DFT results

Formula, Method, Remark, Result
SrBi2O4 (100)/Cu2SnS3 (010) interface, r2SCAN+rVV10 with HSE06 band edges, -, valence offset (film less substrate) -1.17 eV; conduction offset (film less substrate) 1.76 eV
Nb (111) contact on BaMg2Sb2 (0001), r2SCAN+rVV10 with HSE06 band edges, this method failed a lab check: a barrier's change between two metals on one substrate, electron barrier 0.185 eV; hole barrier 0.981 eV